DFT results

r2SCAN on HSE06 geometries gives Sn on Hf's site next to interstitial Cu in monoclinic HfO2 (P21/c) (charge +2, spin 1/2, about C1 symmetry, nucleus: O with 1 Cu at 1.91 Å, 2 Hf at 2.15 to 2.21 Å and 1 Sn at 2.17 Å, 1.91 Å from the atom with the most spin) (remark: the sign means little, as η is near 1) an eQV_zz/h at the ¹⁷O nucleus of -3.24 MHz.